Simulation summary

1. Sr- and Ta-codoped o-Hf0.5Zr0.5O2 (Pca2₁), Sr at 3.12% and Ta at 6.25% of the cation sublattice, zero external stress, random alloy modelled by one Zr15Hf14Ta2SrO64 SQS: hybrid DFT (HSE06) (remark: not checked against measurements) lattice parameter a 5.267 Å, b-axis length 5.052 Å, c 5.083 Å
2. SnO2 (P42/mnm), rutile-type structure: RPBE lattice parameter a 4.876 Å, lattice constant c 3.251 Å [lab value: a = 4.737, c = 3.186 Å (rutile, low temperature)]